Calculated properties

compound; symmetry; theory; result
C10H22MgO2; C2/c, No. 15; r²SCAN+rVV10; "m*h (5° off [101]) 8.0 m0; effective hole mass parallel to b 34 m0"
CaF12Sb2; P-1, No. 2; r²SCAN+rVV10; "m*h (3° off [11−1]) 32 m0; effective hole mass along a direction tilted 21° from the normal to the b–c plane 43 m0"
scandium phosphate; P6422, No. 181; r²SCAN; "hole effective mass mh* in the (001) plane 5.5 m0; effective hole mass along the crystallographic c axis 4.4 m0"
KICl2; P21/c; r²SCAN+rVV10; "mh* (∥ a) 6.0 m0; effective hole mass parallel to b 49 m0"